Calculated properties

1. ordered Zr0.5Ti0.5N (R-3m), neutral Ti vacancy (V_Ti), relative to the pure elements, supercell of 28 atoms: optB88-vdW (remark: doubtful: it includes the strain energy of another functional's geometry) formation energy 3.1 eV
2. ordered Ga0.5Al0.5P (R3m), neutral Ga self-interstitial (Ga_i), relative to the pure elements, supercell of 28 atoms: PBEsol formation energy 3.3 eV
3. dipalladium silicide (Pd2Si) (P31m), neutral Pd-on-Si antisite (Pd_Si) (site 2 of 2), Pd-rich environment, 27 atoms per supercell: LDA formation energy 1.9 eV
4. In4PAs2Sb (R3m), neutral As vacancy (site 2 of 2), 32-atom cell, from the pure elements: PBEsol (remark: doubtful: it includes the strain energy of another functional's geometry) formation energy 2.5 eV
5. CdZnSi2O6 (R3), neutral Cd-on-Zn antisite, 40-atom cell, from the pure elements: PET-OMat-S (machine-learned potential) formation energy 0.7 eV
6. ordered Ge0.25Si0.75O2 (Cmmm), neutral O vacancy (V_O) (site 2 of 3), relative to the pure elements, supercell of 24 atoms: SevenNet-0 (machine-learned potential) formation energy 5.6 eV
7. AlN (I4/mmm), neutral O interstitial, under -2% of biaxial strain in the (001) plane, 32-atom cell, N-rich: SCAN (remark: doubtful: it includes the strain energy of another functional's geometry) formation energy 2.5 eV
8. GeSb2STe3 (R3m), neutral Ge vacancy (V_Ge), relative to the pure elements, supercell of 28 atoms: r2SCAN (remark: doubtful: it includes the strain energy of another functional's geometry) formation energy 0.9 eV